{"formula": "Ni(C2H4)Cl on Al-terminated Ni2Al3(10-11)", "xc": "rev-vdW-DF2", "remark": "a bond is so stretched that an adsorbate may be little more than its pieces", "minimum bond length from adsorbed-species nickel to surface aluminum [Å]": 2.30, "minimum bond length from adsorbed-species carbon to surface aluminum [Å]": 2.05, "minimum bond length from adsorbed-species chlorine to surface aluminum [Å]": 2.33, "longest C-H bond length in the adsorbate [Å]": 1.12, "adsorbate C–C bond length [Å]": 1.55, "d(Ni–Cl) in the adsorbate [Å]": 2.33}